Computed values

At the r2SCAN+rVV10 level, polar orthorhombic (Pca21) HfO2 with Gd on 6.25% of the cation sites and compensating vacancies on 1.56% of the O sites (clamped to the polar phase's (001) plane at -2% biaxial strain, in its own lowest orientation, one quasi-random Hf30Gd2O63 cell) (remark: not checked against measurements) shows a pseudocubic short-axis length of 4.936 Å, an intermediate pseudocubic lattice parameter of 5.146 Å and a maximum pseudocubic lattice parameter of 5.272 Å.
According to ωB97M-V/SMD//B3LYP-D4, Si-H bond cleavage in SiH(SiH3)2-H (Si cluster model) by aqueous F⁻ (no further explicit waters, etchant at 1 mol/L, associative path) (remark: this method missed its lab check; no saddle was found, so a constrained structure stands in for it; with so few waters the separated reactants lie too high, so the etchant seems too reactive) has a relative electronic energy of TS1 (Si–F bond forming, separated reactants = 0) of -28.7 kJ mol⁻¹ and an electronic energy of the silicon–hydrogen bond cleavage transition state (TS2) referenced to the infinitely separated reactants of 46.4 kJ mol⁻¹.
At the LAK on r2SCAN geometries level, an O atom (bonded to 1 Ga and 3 Zn at 1.87 to 2.14 Å) in a-GaZnO (Ga:Zn = 1:5) (pristine, quenched model 5) (remark: such values missed their lab check; a learned potential made the glass) shows a C_Q (e²qQ/h) of ¹⁷O of 2.23 MHz.
According to HSE06, a vacancy–Ti defect pair (v_Si–Ti_Hf) in hafnon (HfSiO4) (charge -3, spin 1/2, about Cs symmetry, nucleus: Ti with 6 O at 1.75 to 2.39 Å, part of the defect, 3.73 Å from the atom with the most spin) (remark: transition-metal guests' couplings missed their lab check) has an isotropic part of the ⁴⁷Ti hyperfine tensor of 0.15 MHz and an A_dip(⁴⁷Ti) (A∥ = A_iso + 2A_dip) of -0.12 MHz.